Calculated properties

| compound | space group | functional | remark | ΔE_f [eV atom⁻¹] |
|---|---|---|---|---|
| C1 Y3 | Immm, no. 71 | HSE06 | doubtful: it includes the strain energy of another functional's geometry | -0.26 |